Simulation summary

- GaAl2Sb3 (Cc): r²SCAN and r²SCAN+rVV10 wavenumber of the highest-lying longitudinal polar phonon 329 cm-1